1. Bi4O7 (space group P-1), negative charge carriers (e⁻): HSE06 + spin-orbit coupling S at carrier concentration 1e+18 cm⁻³ and T = 900 K -659 uV/K, S at carrier concentration 1e+19 cm⁻³ and T = 900 K -461 uV/K, S at carrier concentration 1e+20 cm⁻³ and T = 900 K -265 uV/K, S at carrier concentration 1e+21 cm⁻³ and T = 900 K -86 uV/K